We ran PET-MAD-S 1.6 (machine-learned potential) on ordered Zn0.25Hg0.75Se in Amm2 and found that its highest Γ-point phonon frequency of the simulation cell is 191.6 cm^-1 and its mixing enthalpy with respect to P42/mnm HgSe and P42/mnm ZnSe is 20.44 meV per atom.

We ran DFT (LDA) on Ba2TiSnO6 in Fm-3m and found that its highest Γ-point phonon frequency of the simulation cell is 776.7 cm^-1.

We ran DFT-HSE06 on Cs2NiF5 in P4/mmm (-3.6% uniaxial strain along [001], other dimensions held) and found that its highest Γ-point phonon frequency of the simulation cell is 577.6 cm^-1, its maximum atom-resolved spin moment is 0.871 Bohr magnetons, its strain energy is 6.563 meV per atom and its uniaxial stress (+ tensile, − compressive) is -2.901 GPa.

When PbCd4TeSe4 in Cm is calculated with DFT-r2SCAN, the highest Γ-point phonon frequency of the simulation cell is 187.6 cm^-1 and the mixing enthalpy with respect to Imm2 PbCd4Te5 and Imm2 PbCd4Se5 is 1.89 meV per atom.

We ran DFT (LDA) on bismuth telluride bromide in P21/m and found that its highest Γ-point phonon frequency of the simulation cell is 159.2 cm^-1.

We ran GAM on InGaTe2 in Cm (remark: doubtful: it relaxed to a cell whose proportions differ from the given one's by over 8%) and found that its highest Γ-point phonon frequency of the simulation cell is 200.5 cm^-1.

We ran MACE-MPA-0 (machine-learned potential) on Ba4SnSiO8 in Pm and found that its highest Γ-point phonon frequency of the simulation cell is 814.1 cm^-1.

When RaSnCl5F in Cm is calculated with DFT-r2SCAN, the highest Γ-point phonon frequency of the simulation cell is 493.5 cm^-1.